Calculated properties

Crystal	Symmetry	System	Theory	Largest shift of a host atom [Å]
AlCuGa4O8	F-43m, #216	neutral interstitial hydrogen, 28-atom host supercell	r2SCAN	0.141